CsNiHfS₃ (#2)
functional: r2SCAN meta-GGA
V/N: 24.4 Å³ per atom

La₅Cu₄AuAl₁₅ (#107)
functional: r2SCAN meta-GGA
V/N: 19.9 Å³ per atom